Calculated properties

Ag₂BaS₂(0001) (P3̄m1) grown on Bi₂Te₂Se(0001) (R3̄m) / r2SCAN+rVV10 with HSE06 band edges / valence offset (film less substrate): 0.301 eV / conduction offset (film less substrate): 1.99 eV
F-43m CuI(110) on F-43m ZnTe(110) / r2SCAN+rVV10 with HSE06 band edges / valence offset (film less substrate): -0.0671 eV / conduction offset (film less substrate): 0.455 eV
PtGeSe(010) (Pca2₁) grown on Si(100) (Fd3̄m) / r2SCAN+rVV10 with HSE06 band edges / valence offset (film less substrate): -0.312 eV / conduction offset (film less substrate): -0.530 eV
WS₂/arsenene vdW heterojunction / r2SCAN+rVV10 with HSE06 band edges (remark: this method failed a lab check: barrier for holes) / hole barrier from the lower sheet into the upper: 0.161 eV
Si-terminated X1 oxyorthosilicate-structured La₂SiO₅(010) covered by Ru(0001) / r2SCAN+rVV10 (remark: this method failed a lab check: a work of adhesion's change between two substrates) / work of separation: 1.18 J/m² / work of adhesion (at most twice the metal's surface energy): 1.18 J/m² / contact angle: 129 degrees
TiAl₃(001) (I4/mmm)/AgAuF₄(100) (I4/mcm) junction / r2SCAN+rVV10 (remark: this method failed a lab check: work of separation) / work of separation: 4.86 J/m²
Ni₂La₂Si [Immm], partner: Ru(0001), face: (0 1 1) / r2SCAN+rVV10 / work of adhesion to Ru(0001) by r2SCAN+rVV10: 3.07 J/m² / wetting ratio with Ru(0001) by r2SCAN+rVV10: 0.476 / energy of the interface with Ru(0001) by r2SCAN+rVV10: 1.38 J/m²
Pr₂O₂Se(011̄1) (P3̄m1)/BiVO₄(110) (C2/c) junction, lattice match 2 / r2SCAN+rVV10 / work of separation: 0.656 J/m² / shortest distance across: 2.12 Å / interface dipole: 0.360 eV
Sb₂Se₃(100) (Pnma) grown on BaMg₂Sb₂(0001) (P3̄m1) / r2SCAN+rVV10 with HSE06 band edges / valence offset (film less substrate): -1.12 eV / conduction offset (film less substrate): -0.945 eV
Zn3Al2S6 [C2], (20-1) surface / r2SCAN / ionization energy: 6.05 eV
GaN/Ga₀.₆₈₇₅Al₀.₃₁₂₅N heterojunction grown on GaN(0001) / HSE06 + SOC / electron barrier from the first layer into the second: 0.332 eV / calculated first layer's gap: 3.22 eV / calculated second layer's gap: 3.80 eV
HfZrO₄(001) (P1̄) [baddeleyite (001)]/GdScO₃(110) (Pnma) junction / r2SCAN+rVV10 / work of separation: 2.50 J/m² / shortest distance across: 2.04 Å / interface dipole: 0.180 eV
Pb(100) (Fm3̄m)/SmSF(001) (P4/nmm) junction / r2SCAN+rVV10 / shortest distance across: 3.05 Å / interface dipole: -1.16 eV
Ag₂BaS₂(0001) (P3̄m1) with an Ag(111) (Fm3̄m) overlayer / r2SCAN+rVV10 with HSE06 band edges (remark: this method failed a lab check: a barrier's change between two metals on one substrate) / electron barrier: 0.619 eV / hole barrier: 1.37 eV
Pnma NiGe(001) on Cmc21 Zn2PN3(100) / r2SCAN+rVV10 with HSE06 band edges (remark: this method failed a lab check: a barrier's change between two metals on one substrate) / electron barrier: 2.15 eV / hole barrier: 2.06 eV
InAs0.625P0.375/InAs0.125P0.875 on InP(001) / HSE06 + SOC / electron barrier from the first layer into the second: 0.235 eV / hole barrier from the first layer into the second: 0.303 eV / calculated first layer's gap: 0.697 eV / calculated second layer's gap: 1.23 eV
Fe(110) on TaN(001) (rock salt structure) / r2SCAN+rVV10 / spacing: 2.11 Å
Al(100) (Fm3̄m)/NdOCl(001) (P4/nmm) junction / r2SCAN+rVV10 (remark: this method failed a lab check: work of separation) / work of separation: 0.241 J/m²
KTaO3/LaScO3 on PbSnO3(001) / a dielectric-dependent hybrid + SOC (remark: this method failed a lab check: barrier for electrons) / electron barrier from the first layer into the second: 2.46 eV
Ag(111) (Fm3̄m)/B₆As(0001) (R3̄m) junction / r2SCAN+rVV10 (remark: this method failed a lab check: work of separation) / work of separation: 2.23 J/m²
P63/mmc Hf(10-11) on Pnna BiNbO4(010) / r2SCAN+rVV10 with HSE06 band edges (remark: this method failed a lab check: a barrier's change between two metals on one substrate) / electron barrier: 0.340 eV / hole barrier: 3.80 eV
NiB(010) (Cmcm)/ZrO₂(110) (Pca2₁) junction / r2SCAN+rVV10 (remark: this method failed a lab check: work of separation) / work of separation: 1.18 J/m²
amorphous Ti0.8Zr0.2O2 on GaN / r2SCAN (remark: a learned potential made the glass) / insulator density: 3.72 g/cm³ / insulator's optical permittivity: 4.66
P63/mmc V2AlC(0001) on I-42m Cu2CdSiTe4(001) / r2SCAN+rVV10 / shortest distance across: 2.53 Å / interface dipole: 0.252 eV
Sr₀.₅Ca₀.₅Zr₀.₇₅Sn₀.₂₅O₃/Sr₀.₅Ba₀.₅HfO₃ heterojunction grown on SrHf₀.₇₅Ti₀.₂₅O₃(001) / a dielectric-dependent hybrid + SOC (remark: this method failed a lab check: barrier for electrons) / electron barrier from the first layer into the second: -0.307 eV
BaZrN₂(001) (P4/nmm)/Na₂PtO₂(010) (Immm) junction / r2SCAN+rVV10 / work of separation: 0.694 J/m² / shortest distance across: 2.72 Å / interface dipole: -0.499 eV
Pm-3m LaZn(111) on Fm-3m Mg2Si(111) / r2SCAN+rVV10 (remark: this method failed a lab check: work of separation) / work of separation: 1.44 J/m²
Fm-3m Pt(111) on I4/mmm Ca4Bi2O(001) / r2SCAN+rVV10 (remark: this method failed a lab check: work of separation) / work of separation: 2.10 J/m²
PdCu₃(110) (Pm3̄m)/CdTe(110) (F4̄3m) junction / r2SCAN+rVV10 / shortest distance across: 2.62 Å / interface dipole: 0.0853 eV
β-Ga₁.₅Al₀.₅O₃/β-Ga₀.₇₅Al₁.₂₅O₃ heterojunction grown on β-AlGaO₃(010) / a dielectric-dependent hybrid + SOC (remark: this method failed a lab check: barrier for holes) / hole barrier from the first layer into the second: 0.141 eV
CaTiO₃(100) (Pnma)/LiAlGe(110) (F4̄3m) junction / r2SCAN+rVV10 / work of separation: 1.21 J/m² / shortest distance across: 1.78 Å / interface dipole: -0.138 eV
Ta₂B(001) (I4/mcm)/Al(100) (Fm3̄m) junction / r2SCAN+rVV10 / work of separation: 3.93 J/m² / shortest distance across: 2.70 Å / contact potential: 0.784 eV